First-principles data

According to RPBE, Cu substituting for Ru at the Σ9 (221)[1-10] symmetric tilt grain boundary in CsCl-type RuAl (one solute atom per 0.80 nm²) (remark: not checked against measurements) has a segregation energy at the most stable site, relative to a substitutional site in bulk RuAl (negative = favorable segregation) of -0.18 eV.